{"formula": "Sr4FePtO8", "sg": "Cmmm", "xc": "GGA-PBEsol", "ΔHf [eV per atom]": -2.17}
{"formula": "Ca4Ga2Al", "sg": "R-3m", "xc": "MACE-MPA-0 (machine-learned potential)", "compression modulus [GPa]": 28}
{"formula": "Ru3FeGa2", "sg": "P4/mmm", "case": "point defect Ge(Ga), site fraction 1/8", "xc": "GGA-PBEsol", "energy of substitution [eV]": 0.01}
{"formula": "D03 Fe3Ga", "sg": "Fm-3m", "case": "point defect Al(Ga), site fraction 1/8", "xc": "PBEsol+DMFT", "largest screened d-shell local moment in the paramagnetic phase [μ_B]": 2.363, "largest instantaneous d-electron local moment [μ_B]": 2.640}